DFT results

r2SCAN+rVV10 run on M-phase (P21/c) ZrO2 (001) film with 6 layers of metal ions and vacuum on both sides, 2×1 lateral cell (54 Å²), no adsorbates, 1 substitutional Ge at Zr sites, dopants in cation layer 1 from the surface (remark: this method missed its lab check; the doped film is only metastable with the dopants in the middle) finished: ΔE_seg(Ge) relative to the middle of the film, < 0 if favorable = -1.103 eV per Ge
one-shot HSE06 on r2SCAN+rVV10 orbitals and geometries run on free-standing TiO2 in the rutile structure (P42/mnm, (110) slab, thickness = 6 cation layers), 2×1, bare, 1 Ge for Ti per cell (38 Å²), dopants in the cation layer just beneath the outermost one (remark: the same calculation in r2SCAN+rVV10 missed its lab check) finished: ΔE_seg(Ge) relative to the middle of the film, < 0 if favorable = -0.014 eV per Ge